{"formula": "NSbZn(0 0 1) surface", "sg": "Cm, no. 8", "case": "top layer N, then N and Sb and, on the other side, top layer Sb, then Zn, Zn, Sb and N", "xc": "r2SCAN+rVV10", "mean tensile surface stress averaged over directions [N/m]": 0.1}
{"formula": "N₄TiW₃(3 1 0) surface", "sg": "Pm-3m, no. 221", "case": "top layer half a plane of W₂N₂, then TiWN₂", "xc": "r²SCAN", "mean tensile surface stress averaged over directions [N/m]": 6.1}
{"formula": "AsCu₃O₄(3 3 1) surface", "sg": "P-43m, no. 215", "case": "top layer O, then O, 2 Cu (out of Cu₃As) and O and, on the other side, top layer CuAs (out of Cu₃As), then 2 O and Cu₃As", "xc": "r²SCAN", "mean tensile surface stress averaged over directions [N/m]": 1.4}
{"formula": "SbTeSe3", "sg": "P21/m", "case": "(001) surface, ending in half a plane of Te over Se", "xc": "r2SCAN+rVV10", "mean tensile surface stress averaged over directions [N/m]": 0.2}
{"formula": "Cr₂P(11-21) surface", "sg": "P-62m, no. 189", "case": "top layer 2 P, then 2 Cr and, on the other side, top layer CrP, then Cr", "xc": "r²SCAN", "mean tensile surface stress averaged over directions [N/m]": 0.7}
{"formula": "rhombohedral B₁₃N₂(21-31) surface", "case": "top layer 2 B, then B and, on the other side, top layer 2 B, then 2 B and B", "xc": "r²SCAN", "mean tensile surface stress averaged over directions [N/m]": 2.5}
{"formula": "Ca2Ta2O6F", "sg": "Fd-3m", "case": "(331) surface, ending in half a plane of O over O", "xc": "r²SCAN", "mean tensile surface stress averaged over directions [N/m]": 1.2}
{"formula": "C₂₀H₃₁N₈O₁₁V₃Zn₂(0 1 0) surface", "sg": "P1, no. 1", "case": "top layer half a plane of H, then N and, on the other side, top layer C, then O, 3 H (out of 4 H) and N", "xc": "r2SCAN+rVV10", "mean tensile surface stress averaged over directions [N/m]": 0.3}
{"formula": "BiNi₂O₁₀Sr₅(1 0 3) surface", "sg": "I4/mmm, no. 139", "case": "top layer Ni, then O and, on the other side, top layer O, then Sr", "xc": "r²SCAN", "mean tensile surface stress averaged over directions [N/m]": 0.4}
{"formula": "NiO₄Sr₂(3 1 1) surface", "sg": "Fd-3m, no. 227", "case": "top layer 3 O, then Ni and, on the other side, top layer O, then Sr", "xc": "r²SCAN", "mean tensile surface stress averaged over directions [N/m]": -0.6}
{"formula": "F₂NiTe(1 0 0) surface", "sg": "P2/c, no. 13", "case": "top layer F, then Ni and, on the other side, top layer Te, then F", "xc": "r2SCAN+rVV10", "mean tensile surface stress averaged over directions [N/m]": 0.1}
{"formula": "CuN₆O₁₂PbTl₂(1 1 1) surface", "sg": "Fmmm, no. 69", "case": "top layer 3 O, then 2 N and, on the other side, top layer Cu, then 3 O", "xc": "r²SCAN", "mean tensile surface stress averaged over directions [N/m]": 0.0}
{"formula": "N₄SiTa₃(2 1 0) surface", "sg": "Pm-3m, no. 221", "case": "top layer TaSiN₂, then Ta₂N₂ and, on the other side, top layer Ta₂N₂, then TaSiN₂", "xc": "r²SCAN", "mean tensile surface stress averaged over directions [N/m]": 5.9}